Calculated properties

We ran revPBE+D3 on silica (Ima2) (+1.5% biaxial strain in the (001) plane, other dimensions held) (remark: doubtful: it relaxed to a cell whose proportions differ from the given one's by over 8%) and found that its directional harmonic mean hole mass ⟨1/m_h*⟩⁻¹ is 3.247 m0, its E(ε) − E(0) is 3.656 meV per atom and its average in-plane normal stress (+ tensile, − compressive) is 2.300 GPa.
When Bi5AsSe3Te3 (P3m1) is calculated with r²SCANh (remark: doubtful: the step to a band edge, which was taken from another method's bands, may not hold here), the calculated E_g is 0.65 eV.
We ran PBEsol on Ti2ZrMoGe4 (titanium zirconium molybdenum germanide) (C2/m) and found that its average DOS within approximately ±0.2 eV of the Fermi level is 0.546 states/eV per atom.
When a sheet of antimony is calculated with HSE06@PBE, the calculated minimum vertical band gap is 2.212 eV.
We ran PBEsol on MgZn3Se4 (magnesium zinc selenide) (Pm) and found that its V/N is 23.4 A^3/atom.
We ran PBEsol on tetragonal lithium indium oxide (at 5 GPa) and found that its V/N is 10.4 A^3/atom.
When CdHgSeTe (Pmm2) is calculated with r2SCAN, the longest Cd–X distance (X = first-shell neighbor) is 2.821 Å.
We ran r2SCAN on Mg3GaAlO6 (magnesium gallium aluminum oxide) (R3m) (+1.5% uniaxial strain along [0001]) and found that its average strain perpendicular to the loading direction is -0.347 %.